Zn4Pb2Se4TeS in Cm was studied in PET-MAD-S 1.6 (machine-learned potential), where its lowest zone-centre optic mode frequency (negative when imaginary) equals 24.60 cm^-1.

Within GGA-PBEsol, MgCd3Se4 in Cm is found to have a transverse elastic wave velocity in the polycrystal of 1.700 km/s and a θD from elastic constants of 188.5 K.

Pt (platinum) in R-3m was studied in LDA (remark: without LO-TO splitting), where its ω_max(Γ) equals 171 cm^-1.

Within r²SCAN, Al7P2As5 in R3m (fixed Ga7P2As5 cell) is found to have an average nearest-neighbor distance ⟨dNN⟩ of 2.413 Å and a mean bond length between the Al site and its 4 nearest neighbours of 2.427 Å.